Simulation summary

| Formula | Space group | Theory | Result |
|---|---|---|---|
| Cl5K | Cm | r2SCAN+SOC | spin-splitting energy ΔE (VB) 0.00 meV; conduction-band spin splitting 1 meV |
| Br6In2KNa | R3 | r2SCAN+SOC | spin-splitting energy ΔE (VB) 5 meV; valence-band spin-splitting coefficient α 0.07 eV Å; conduction-band spin splitting 0.00 meV |
| KLuMo2O8 | P-3m1 | r2SCAN+SOC | spin-splitting energy ΔE (VB) 0.00 meV; valence-band spin-splitting coefficient α 0.00 eV Å; conduction-band spin splitting 0.00 meV; spin-splitting strength α in the conduction band 0.00 eV Å |
| C8H12O5 | P-1 | r2SCAN+SOC | spin-splitting energy ΔE (VB) 0.00 meV; valence-band spin-splitting coefficient α 0.00 eV Å; conduction-band spin splitting 0.00 meV; spin-splitting strength α in the conduction band 0.00 eV Å |
| Ba3FGaO4 | I4/mcm | r2SCAN+SOC | spin-splitting energy ΔE (VB) 0.00 meV; valence-band spin-splitting coefficient α 0.00 eV Å; conduction-band spin splitting 0.00 meV; spin-splitting strength α in the conduction band 0.00 eV Å |
| B3Li5Na4O9 | C2/c | r2SCAN+SOC | spin-splitting energy ΔE (VB) 0.00 meV; valence-band spin-splitting coefficient α 0.00 eV Å; conduction-band spin splitting 0.00 meV; spin-splitting strength α in the conduction band 0.00 eV Å |
| FrLiPbO3 | P21/m | r2SCAN+SOC | spin-splitting energy ΔE (VB) 0.00 meV; valence-band spin-splitting coefficient α 0.00 eV Å; conduction-band spin splitting 0.00 meV; spin-splitting strength α in the conduction band 0.00 eV Å |
| C20H44Li2N4 | P-1 | r2SCAN+SOC | spin-splitting energy ΔE (VB) 0.00 meV; valence-band spin-splitting coefficient α 0.00 eV Å; conduction-band spin splitting 0.00 meV; spin-splitting strength α in the conduction band 0.00 eV Å |
| Ca8N4Pt | F-43m | r2SCAN+SOC | spin-splitting energy ΔE (VB) 0.00 meV; conduction-band spin splitting 0.00 meV |
| AlFO | P41212 | r2SCAN+SOC | spin-splitting energy ΔE (VB) 0.00 meV; conduction-band spin splitting 0.00 meV |
| AsBa6Bi2Sb | P21/c | r2SCAN+SOC | spin-splitting energy ΔE (VB) 0.00 meV; valence-band spin-splitting coefficient α 0.00 eV Å; conduction-band spin splitting 0.00 meV; spin-splitting strength α in the conduction band 0.00 eV Å |
| Cd2(C4O4)(OH)2 | Pbca | r2SCAN+SOC | spin-splitting energy ΔE (VB) 0.00 meV; valence-band spin-splitting coefficient α 0.00 eV Å; conduction-band spin splitting 0.00 meV; spin-splitting strength α in the conduction band 0.00 eV Å |
| CdCl3Fr | Pm-3m | r2SCAN+SOC | spin-splitting energy ΔE (VB) 0.00 meV; valence-band spin-splitting coefficient α 0.00 eV Å; conduction-band spin splitting 0.00 meV; spin-splitting strength α in the conduction band 0.00 eV Å |
| AsCsF4O | P21/c | r2SCAN+SOC | spin-splitting energy ΔE (VB) 0.00 meV; valence-band spin-splitting coefficient α 0.00 eV Å; conduction-band spin splitting 0.00 meV; spin-splitting strength α in the conduction band 0.00 eV Å |
| BO6Y3 | Cmc21 | r2SCAN+SOC | spin-splitting energy ΔE (VB) 0.00 meV; conduction-band spin splitting 0.00 meV |
| La4O24Te3Ti5 | P1 | r2SCAN+SOC | spin-splitting energy ΔE (VB) 1 meV; conduction-band spin splitting 2 meV |
| NH4Sb(PO4)F·H2O | P-1 | r2SCAN+SOC | spin-splitting energy ΔE (VB) 0.00 meV; valence-band spin-splitting coefficient α 0.00 eV Å; conduction-band spin splitting 0.00 meV; spin-splitting strength α in the conduction band 0.00 eV Å |
| Br6LiPRb2 | Fm-3m | r2SCAN+SOC | spin-splitting energy ΔE (VB) 0.00 meV; valence-band spin-splitting coefficient α 0.00 eV Å; conduction-band spin splitting 0.00 meV; spin-splitting strength α in the conduction band 0.00 eV Å |
| NaP15 | P-1 | r2SCAN+SOC | spin-splitting energy ΔE (VB) 0.00 meV; valence-band spin-splitting coefficient α 0.00 eV Å; conduction-band spin splitting 0.00 meV; spin-splitting strength α in the conduction band 0.00 eV Å |
| ZnGa2TeS3 | P1 | r2SCAN+SOC | spin-splitting energy ΔE (VB) 3 meV; valence-band spin-splitting coefficient α 0.13 eV Å; conduction-band spin splitting 3 meV; spin-splitting strength α in the conduction band 0.27 eV Å |
| Cl5K2NORu | Pnma | r2SCAN+SOC | spin-splitting energy ΔE (VB) 0.00 meV; valence-band spin-splitting coefficient α 0.00 eV Å; conduction-band spin splitting 0.00 meV; spin-splitting strength α in the conduction band 0.00 eV Å |
| AlCaRbTe3 | Cmcm | r2SCAN+SOC | spin-splitting energy ΔE (VB) 0.00 meV; valence-band spin-splitting coefficient α 0.00 eV Å; conduction-band spin splitting 0.00 meV; spin-splitting strength α in the conduction band 0.00 eV Å |
| C10H16O5 | P-1 | r2SCAN+SOC | spin-splitting energy ΔE (VB) 0.00 meV; valence-band spin-splitting coefficient α 0.00 eV Å; conduction-band spin splitting 0.00 meV; spin-splitting strength α in the conduction band 0.00 eV Å |
| AuInO2 | R-3m | r2SCAN+SOC | spin-splitting energy ΔE (VB) 0.00 meV; valence-band spin-splitting coefficient α 0.00 eV Å; conduction-band spin splitting 0.00 meV; spin-splitting strength α in the conduction band 0.00 eV Å |
| K2Sn2Si2O7 | P-3m1 | r2SCAN+SOC | spin-splitting energy ΔE (VB) 0.00 meV; valence-band spin-splitting coefficient α 0.00 eV Å; conduction-band spin splitting 0.00 meV; spin-splitting strength α in the conduction band 0.00 eV Å |
| AsLaS | Pnma | r2SCAN+SOC | spin-splitting energy ΔE (VB) 0.00 meV; valence-band spin-splitting coefficient α 0.00 eV Å; conduction-band spin splitting 0.00 meV; spin-splitting strength α in the conduction band 0.00 eV Å |
| C8H16B2CaN4 | Ccce | r2SCAN+SOC | spin-splitting energy ΔE (VB) 0.00 meV; valence-band spin-splitting coefficient α 0.00 eV Å; conduction-band spin splitting 0.00 meV; spin-splitting strength α in the conduction band 0.00 eV Å |
| Rb2TeCl2F4 | I4/mmm | r2SCAN+SOC | spin-splitting energy ΔE (VB) 0.00 meV; valence-band spin-splitting coefficient α 0.00 eV Å; conduction-band spin splitting 0.00 meV; spin-splitting strength α in the conduction band 0.00 eV Å |
| O3Sr | Aea2 | r2SCAN+SOC | spin-splitting energy ΔE (VB) 0.00 meV; conduction-band spin splitting 0.00 meV |
| AuCoO2 | R-3m | r2SCAN+SOC | spin-splitting energy ΔE (VB) 0.00 meV; valence-band spin-splitting coefficient α 0.00 eV Å; conduction-band spin splitting 0.00 meV; spin-splitting strength α in the conduction band 0.00 eV Å |
| F5O2Sb3 | P2/c | r2SCAN+SOC | spin-splitting energy ΔE (VB) 0.00 meV; valence-band spin-splitting coefficient α 0.00 eV Å; conduction-band spin splitting 0.00 meV; spin-splitting strength α in the conduction band 0.00 eV Å |
| Cl6InSrTl | P-31c | r2SCAN+SOC | spin-splitting energy ΔE (VB) 0.00 meV; valence-band spin-splitting coefficient α 0.00 eV Å; conduction-band spin splitting 0.00 meV; spin-splitting strength α in the conduction band 0.00 eV Å |